First-principles data

PBEsol on HSE06 geometries predicts that a Si–Be defect pair (Si_{B}–Be_{B}) in hexagonal BN (q=+1, S=1/2, approx. C1, expt. lattice) has a total net spin on boron atoms of -0.01 electrons, a total net spin on beryllium atoms of 0.00 electrons, a total net spin on nitrogen atoms of 1.01 electrons and a total net spin on silicon atoms of 0.00 electrons.